According to HSE, a (100)-oriented surface of orthorhombic YB (Cmcm) (7.0 Å film) has an electron work function of 3.82 eV.
According to r²SCAN+rVV10, rhombohedral Sc3InS6 (R3) has a calculated width of the largest electronic gap close to EF of 1.796 eV and a calculated HOMO-LUMO gap of 1.796 eV.
According to r²SCAN+SOC, the neutral V_Pd defect (5-fold site) in tetragonal Ba2CaPd3Bi4 (P-4m2) (30-atom cell, from the pure elements) (remark: doubtful: it includes the strain energy of another functional's geometry) has a defect formation enthalpy ΔHf of 0.72 eV.
At the GGA-PBEsol level, a (001)-oriented surface of monoclinic VP4 (C2/m) (4.9 Å film) shows a near-Fermi-level density of states (DOS, window half-width ≈ 0.2 eV) of 0.713 states/eV per atom.
At the r²SCAN+D3(BJ) level, a free-standing 2D crystal of monoclinic ordered WS1.5Te0.5 (P2/m) (1 layer) (remark: doubtful) shows an E_vac − E_CBM of 3.31 eV.
At the MACE-MPA-0 (machine-learned potential) level, the Y_Pd defect in L12 FePd3 (1 in 24) shows an energy of substitution of -0.94 eV.
According to GGA-PBEsol, trigonal ordered Hf1.5Zr3Ti1.5FeSe2 (P31m) has a near-Fermi-level density of states (DOS, window half-width ≈ 0.4 eV) of 0.804 states/eV per atom and a mixing energy relative to Hf3Zr3FeSe2 and Zr3Ti3FeSe2 in the P31m structure of 30.17 meV atom⁻¹.
According to r²SCAN, a (100) surface slab of FeCo4Ge (about 15 Å thick (on the ordered crystal's own axes), with Pt for the outermost Co) has an electron work function of 5.02 eV.
According to optB86b-vdW, the neutral V_Si defect (site 5 of 6) in tetragonal Si11C (P-4m2) (48-atom cell, Si-rich) (remark: doubtful: it includes the strain energy of another functional's geometry) has a defect formation enthalpy ΔHf of 3.00 eV.
According to BEEF-vdW, MgNi3PdAg4 (Imm2) has a magnetization M of 0.08 μB/atom.
At the HSE06+D3(BJ) level, monoclinic AgAuAsPO4 (Pm) (remark: doubtful: it includes the strain energy of another functional's geometry) shows a formation energy from the elements of -0.85 eV per atom.
At the HSE level, the Sn_Ga defect (site 1 of 2) in monoclinic BaGa2O4 (Cc) (1 in 8) shows an a-axis lattice constant of 7.442 angstrom, a b lattice parameter of 13.68 angstrom, a length of lattice vector c of 5.922 angstrom, an average bond length at the dopant site (4 nearest neighbors) of 2.062 angstrom and a volume change per atom of 2.036 %.
At the r²SCAN level, the In_Si defect in cubic Sc3SiC (Pm-3m) (1 in 7) shows a near-Fermi-level density of states (DOS, window half-width ≈ 0.4 eV) of 0.403 states/eV per atom.
At the SevenNet-0 (machine-learned potential) level, orthorhombic ordered Mg0.25Cd0.75O (Cmmm) shows a formation energy from the elements of -1.42 eV per atom.
According to GGA-PBEsol, a (100)-oriented surface of tetragonal MgAg2TiS4 (I-4) (11.3 Å film) has an E_vac − E_CBM of 4.94 eV.
According to r²SCAN, the neutral V_Se defect (site 4 of 7) in rhombohedral Mg2Cd4ZnSe7 (R3m) (42-atom cell, from the pure elements) has a defect formation enthalpy ΔHf of 3.13 eV.
According to r²SCAN, monoclinic FeTeS (P2/m) has a mean atomic volume of 17.9 Å³ per atom.
According to DFT-LDA, orthorhombic WRh2 (Fmmm) has a near-Fermi-level density of states (DOS, window half-width ≈ 0.4 eV) of 0.817 states/eV per atom.
At the r²SCAN level, tetragonal W2Ir3Zn (P4/mmm) shows an a-axis lattice constant of 2.801 angstrom and a length of lattice vector c of 11.08 angstrom.
At the HSE12s level, a (010)-oriented surface of orthorhombic RbBeCl3 (Cmc21) (13.7 Å film) shows an E_vac − E_CBM of 1.35 eV.
According to HSE, triclinic H4Mn2P2SO9 (P1) (middle pair) (remark: not the ground state; doubtful) has a calculated width of the largest electronic gap close to EF of 2.208 eV.
According to DFT-LDA, the neutral V_W defect (site 1 of 2) in orthorhombic TiNbW2N4 (Pmm2) (32-atom cell, from the pure elements) (remark: doubtful: it includes the strain energy of another functional's geometry) has a defect formation enthalpy ΔHf of 0.91 eV.
According to GGA-PBEsol, the Mg_Mn defect in cubic MnAl (Pm-3m) (1 in 16) (remark: doubtful) has a net spin magnetisation per cell of 26.75 Bohr magnetons.
At the HSE level, tetragonal MgAu5Cu4 (P4/mmm) (remark: doubtful: it includes the strain energy of another functional's geometry) shows a formation energy from the elements of -0.18 eV per atom.